DFT results

ZrCl₃(NCO)(g) dissociating to ZrCl₃(g) and NCO(g) / ωB97M-V//ωB97X-D3(BJ) (remark: not checked against measurements) / bond dissociation energy at 0 K 4.96 eV
the reaction Ni(C2H5)Cl* → NiCl* + C2H5* on Ni(111) / r2SCAN+rVV10//rev-vdW-DF2 (remark: the same calculation in rev-vdW-DF2 missed its lab check) / Ea from the adsorbed reactant 0.62 eV
F⁻-mediated splitting of Si(OH)₃-OSiH₃ (SiO₂ model cluster) at its Si–O bond under aqueous conditions, 1 further explicit water, etchant at 1 mol/L, associative path / ωB97M-V/SMD//B3LYP-D4 (remark: this method missed its lab check; with so few waters the separated reactants lie too high, so the etchant seems too reactive) / G(reactant complex) − G(separated reactants) at 25 °C -16.9 kJ mol⁻¹ / ΔG‡(TS1) vs. separated reactants (Si–F formation, 25 °C) 3.0 kJ mol⁻¹ / G_rel of the intermediate (adduct, 25 °C, separated reactants as reference) -18.9 kJ mol⁻¹ / ΔG(isolated reactants → transition state 2) for cleavage of the Si–O bond at 25 °C 20.8 kJ mol⁻¹ / ΔGPC relative to isolated reactants (T = 25 °C) 1.0 kJ mol⁻¹
reaction MoCp(CO)2* → Mo(CO)2* + (Cp)* on Mo(110) precovered with 11.4 O per nm², 1.75 nm² of surface per periodic cell / optB88-vdW//rev-vdW-DF2 (remark: the same calculation in rev-vdW-DF2 missed its lab check on clean surfaces' barriers; the layer rearranges into a higher form than its reference, and a lower one may exist; the layer has a lower arrangement that the search missed; the barrier may be far too high, as the path may not begin at the reactant's lowest pose) / activation energy of the reverse reaction from the separately adsorbed products 2.13 eV
low quartz (SiO₂), C interstitial defect, charge state +2 / r2SCAN meta-GGA (remark: metastable, as the same atoms form a lower defect) / q_Bader(O) for one atom 4.1 Å from the defect center -1.61 e / q_Bader(O) for one atom 4.2 Å from the defect center -1.61 e
the gas-phase reaction SiCp(OMe)3 → Si(OMe)3 + Cp / ωB97M-V//PBE0-D3(BJ) (remark: not checked against measurements) / bond dissociation enthalpy at 298 K 341.6 kJ mol⁻¹ / reaction Gibbs energy, ΔrG, at T = 298 K and p = 1 bar 282 kJ mol⁻¹ / reaction Gibbs energy, ΔrG, at T = 500 K and p = 1 bar 242 kJ mol⁻¹ / reaction Gibbs energy, ΔrG, at T = 700 K and p = 1 bar 202 kJ mol⁻¹
tetragonal Ta₂B (I4/mcm), relaxed using the r2SCAN functional / HSE06 + Boltzmann transport with a constant relaxation time (remark: the same calculation in r2SCAN missed its lab check on Hall coefficients for a constant mean free path; the lattice has imaginary phonons at 295 K in one or more functionals; so anisotropic that a polycrystal's value can lie far from the mean) / weak-field ordinary Hall coefficient at 295 K with the magnetic field along the a axis -1.27 ×10⁻¹⁰ m³/C / 295 K low-field ordinary Hall coefficient (B along c, electrons negative, holes positive) 1.45 ×10⁻¹⁰ m³/C / ordinary Hall coefficient R0 in the weak-field limit at 295 K, averaged over directions (negative for electron-like carriers) -0.360 ×10⁻¹⁰ m³/C
fluorinated wurtzite ZnO(10-10), with 11.9 F per nm², reaction Zn(Me2amd)* + F* + H(Me2amd)(g) → Zn(Me2amd)2* + HF(g) (Me2amd = N,N'-dimethylacetamidinate) at a top Zn atom (originally bonded to 4 F and 1 O), 1.34 nm² cell / r2SCAN+rVV10 (remark: not checked against measurements; the surface is metastable, as it has a lower form) / ΔE_uptake of the ligand -0.53 eV
wurtzite-structure AlN with 33.3% of its cation sites occupied by Sc, -1% biaxially strained (0001) film, disorder represented by a single Al₃₂Sc₁₆N₄₈ SQS, concerted polarization flip through the flat-layered hexagonal structure / HSE06 on r2SCAN+rVV10 geometries / calculated electronic band gap (at the transition state) 2.49 eV
2H-MoS2 (P63/mmc), O on S's site next to O on S's site, 2H polytype, at the measured lattice, charge 0, atom: S with 3 Mo at 2.39 to 2.41 Å, 5.5 Å from the defect / r2SCAN ΔSCF (remark: such values missed their lab check, which had only other elements) / S 2p binding energy shift with respect to the pristine bulk 0.05 eV / S 2p BE shift due to initial-state effects, relative to the perfect lattice 0.05 eV / final-state relaxation contribution to the S 2p BE shift from the perfect-lattice value 0.00 eV
pristine Si(100) in the p(2×2) asymmetric-dimer structure, one impact of a neutral 25 eV Ar atom, 0° off-normal, 0 K slab, initial line of flight 1.79 Å from Si in the top layer and 0.84 Å from Si at z = 1.4 Å, depth z positive into the slab from the outermost host atom / r2SCAN molecular dynamics (remark: one trajectory, not a mean) / instantaneous separation r between the projectile and its nearest neighbour at 36.9 fs 1.75 angstrom / instantaneous separation r between the projectile and its nearest neighbour at 40.2 fs 1.79 angstrom / instantaneous separation r between the projectile and its nearest neighbour at 78.7 fs 2.07 angstrom / instantaneous separation r between the projectile and its nearest neighbour at 180.7 fs 3.35 angstrom / instantaneous separation r between the projectile and its nearest neighbour at 297.7 fs 3.39 angstrom / instantaneous separation r between the projectile and its nearest neighbour at 378.7 fs 3.97 angstrom
β-Si₃N₄, Fe interstitial defect, net magnetization 2 μB (q = 0), 3 μB (q = -1), metastable geometry for q = 0 / DD-r2SCAN (remark: a lower electronic state was found; such values missed their lab check) / Franck–Condon shift dFC in charge state 0, from the geometry of charge state -1 1.04 eV / Huang–Rhys factor S for relaxation in charge state 0 from the geometry of charge state -1 32 / effective phonon energy ħΩ in charge state 0, along the 0/-1 configuration coordinate 28 meV / Franck–Condon shift dFC in charge state -1, from the geometry of charge state 0 0.98 eV / Huang–Rhys factor S for relaxation in charge state -1 from the geometry of charge state 0 29 / effective phonon energy ħΩ in charge state -1, along the 0/-1 configuration coordinate 28 meV
gas-phase reaction Fe(iPr-fmd)3 → Fe(iPr-fmd)2 + iPr-fmd, iPr-fmd: N,N'-diisopropylformamidinato / ωB97M-V//PBE0-D3(BJ) (remark: not checked against measurements; a ground state's spin is unsure) / bond dissociation enthalpy at 298 K 183.3 kJ mol⁻¹ / reaction Gibbs energy, ΔrG, at T = 298 K and p = 1 bar 110 kJ mol⁻¹ / reaction Gibbs energy, ΔrG, at T = 500 K and p = 1 bar 60 kJ mol⁻¹ / reaction Gibbs energy, ΔrG, at T = 700 K and p = 1 bar 11 kJ mol⁻¹
Si₄O₅N₂/Si(001), Si dangling bond (backed by three Si, a model of the Pb1 centre) near the interface, Si side of interface 2, d = 1.1 Å / HSE06 hybrid DFT (remark: one site in one model) / net spin polarization N↑ − N↓ in charge state -1 0.00 μB / closest-neighbor bond length of the Si atom, to another Si, charge state -1 2.319 angstrom / intrinsic atomic orbital (IAO) partial charge of Si in charge state -1 -0.35 e
short-circuited Al(111)/wurtzite Al₀.₆₇Sc₀.₃₃N(0001)/Al(111) capacitor, 12 cation layers thick, ordered alloy with minority cations in zigzag chains, fcc Al strained to match the film, abrupt interfaces, single domain / r2SCAN+rVV10 (remark: not checked against measurements; an electrode reconstructed) / polarization along the film normal for the mid-film geometry at zero electric field, with respect to the layered hexagonal structure 107.1 μC cm⁻² / electric displacement field at the center of the film 107.5 μC cm⁻² / perpendicular strain ε⊥ at the centre of the film, measured from bulk with the same in-plane lattice 0.0 %
underdense amorphous InGaZnO₄ of density 4.75 g/cm³, O atom (bonded to 2 In, 1 Ga and 1 Zn; 3.10 Å from the defect) at an O vacancy holding one H (charge -1; as H on metal; the missing O was bonded to 1 In, 1 Ga and 2 Zn; nearest metals Zn at 1.7 Å, Ga at 2.0 Å, Zn at 2.3 Å, In at 2.5 Å and Zn at 3.2 Å) / r2SCAN meta-GGA (remark: such values missed their lab check; a learned potential made the glass; it may ionize in a larger cell; metals trap two of the electrons, and in HSE06 such forms are almost never as stable as charge +1) / ¹⁷O QCC (C_Q) -2.62 MHz / EFG asymmetry parameter η 0.55
hydrogenated amorphous silicon carbonitride (SiCN:H) with 39% H (modelled as Si36N22C28H54), reaction Si-H + NH3 → Si-NH2 + H2 of one molecule with one Si-H bond, at one 1.47 Å bond picked as typical, with the attacked Si bonded to 1 H and 3 N, and the leaving H to 1 Si, at the transition state / r2SCAN+rVV10 (remark: the glass is a bond-switching model) / net charge on the attacked Si by Bader partitioning 3.04 e / AIM charge on the departing hydrogen atom -0.47 e / Bader charge of the molecule-derived N -1.47 e / Bader charge q(H) of the transferred atom 0.34 e
gas-phase dissociative ionization e⁻ + Si(OMe)3(OiPr) → Si(OMe)2(OiPr) + OCH3⁺ (rearranged) + 2 e⁻ / r2SCAN-D4//ωB97X-D3(BJ) (remark: not checked against measurements) / 0 K thermochemical limit for the reaction 12.40 eV
cubic Rh (Fm3̄m), Pd on Rh's site at the 1/2⟨110⟩ 60° dislocation, Burgers vector b = 1/2⟨110⟩, ξ = ⟨110⟩, glide on (111), linear defect density of 1 per 8.0 Å / GGA-PBEsol (remark: the same calculation in r2SCAN missed its lab check in other metals) / binding energy to the dislocation (positive = attractive) 0.22 eV
a vacancy of Sn beside a vacancy of S in free-standing monolayer 1T-SnS2 / rev-vdW-DF2 (remark: one charge is never the lowest in HSE06 (negative U); such values missed their lab check) / double donor level (+2/+1) above Ev 0.40 eV / double donor level (+2/+1) below Ec 1.08 eV / CTL (+2/+1) w.r.t. vacuum -6.54 eV / donor level (+1/0) above Ev 0.65 eV / donor level (+1/0) below Ec 0.84 eV / CTL (+1/0) w.r.t. vacuum -6.30 eV
bare Cu(111), C atom (in CH3S; bonded to 3 H and S; one of 2 alike) of reacted Me2S2 (split into 2 × CH3S (on Cu)), coverage 1.14 per nm² / PBEsol ΔSCF on r2SCAN+rVV10 geometries (remark: its lab check passed, but had no case like this; other products may be lower) / C 1s BE (vs. EF, one-point calibration to experiment) 284.46 eV
rhombohedral AlF₃, Si-on-Al substitution, Δμi = 0 for all elements, relative to the elemental phases / HSE06 hybrid DFT (remark: not checked against measurements) / formation energy (EF = Eg/2) 2.35 eV / favoured charge state with the Fermi energy at the middle of the band gap 1 e / formation energy in the +1 charge state with the Fermi level at the valence band maximum -2.92 eV / formation energy in the -1 charge state with the Fermi level at the valence band maximum 14.60 eV
zinc-blende GaAs (F4̄3m), Cl-on-As substitution, neutral, Cl relaxed off-center / r2SCAN meta-GGA (remark: rough, as an atom is too loosely held to be harmonic) / Cl self-force constant along the softest principal axis 1.0 eV/Å² / on-site force constant of Cl along the intermediate principal axis 3.9 eV/Å² / Cl self-force constant along the stiffest principal axis 5.9 eV/Å²
a-In-Ga-O (cation ratio In:Ga = 1:1), O atom (bonded to 2 In and 1 Ga; 3.95 Å from the defect) at an O vacancy holding one H (charge +1; as H on metal; the missing O was bonded to 4 In; nearest metals In at 2.2 Å, In at 2.3 Å, In at 2.4 Å, In at 2.5 Å and In at 3.7 Å) / LAK on r2SCAN geometries (remark: such values missed their lab check; a learned potential made the glass) / ¹⁷O QCC (C_Q) 5.12 MHz